First-principles data

The Ge–Li complex (Ge_Ga–Li_Ga) in wurtzite GaN (charge +1, spin 1, about C1 symmetry, nucleus: Ga with 4 N at 1.92 to 1.95 Å, 3.88 Å from the atom with the most spin) was studied in DD-PBE0 on HSE06 geometries (remark: the isotropic part lacks core polarization), where its Fermi contact term for ⁶⁹Ga equals -50.4 MHz and its b(⁶⁹Ga) (axial hf term, A∥ = a + 2b) equals 0.88 MHz.